Calculated properties

Compound, System, Functional, Remark, Fermi-level-independent charge state in the band gap of amorphous InGaZn4O7 [e]
Ti_Hf defect near the interface between amorphous HfO2 and the amorphous InGaZn4O7 beneath it, "0.7 Å into the amorphous HfO2 from interface 1, at a site bonded to 5 O", DFT-r2SCAN, one site in one model; shallow levels aren't counted, 0.00
Ga_Al defect near the interface between amorphous Al2O3 and the amorphous InGaZn4O7 beneath it, "1.0 Å into the amorphous Al2O3 from interface 2, at a site bonded to 5 O", HISS, one site in one model; shallow levels aren't counted, 0.00